Simulation summary

hydroxylated α-cristobalite SiO2(101) (4.9 OH/nm², single silanols), etch step (*O)Si(OH)3 + HF(g) → *OH + SiF(OH)3(g) (HF breaking the last Si-O back bond; once the site has reacted with 2 H2O), computational cell spanning 1.63 nm² in the surface plane
functional: HSE06-D3(BJ)//r2SCAN+rVV10
slab LUMO energy vs. vacuum after reaction, with any gas-phase product removed: -1.34 eV